Simulation summary

formula  space group  system  method  remark  result
RuCuAl3  I4mm, tetragonal  (110) surface plane, 4.4 Å film  r²SCAN+rVV10  doubtful: it includes the strain energy of another functional's geometry  specific surface energy 1.66 J/m²
AgGaSTe  I212121, orthorhombic  Ge_Ga defect, 12.5% Ge  DFT-r2SCAN  -  a-axis length 5.899 Å; unit cell dimension b 6.276 Å; unit cell dimension c 11.22 Å; ⟨d_NN⟩ (dopant site, 4-fold coordination) 2.569 Å; relative change in volume per atom 0.989 %
orthorhombic lanthanum orthotantalate  -  (110) surface plane, 3.8 Å film  PET-OMAD-S (machine-learned potential)  -  specific surface energy 0.56 J/m²
V5Se2S2  C2/m, monoclinic  neutral vanadium on the selenium site, 27-atom cell  DFT (LDA)  -  density of states within about 0.4 eV of the Fermi energy 0.747 states/eV per atom